DFT results

We ran ωB97M-V/SMD//B3LYP-D4 on the intermediate formed during In–O scission of the In₂O₃ model cluster In(OH)₂(H₂O)-OIn(OH)₂(H₂O) by aqueous HF (3 further explicit waters, etchant at 1 mol/L, a path on which the metal first binds the new group; at this point: with the bond whole and a new group other than water on the metal) and found that its bond order (Wiberg) of the In–O linkage to the departing fragment is 0.32, its IAO partial charge of the central In is 1.59 e, its IAO atomic charge on the departing O atom is -0.91 e and its Wiberg index of the In–F bond just formed is 0.42.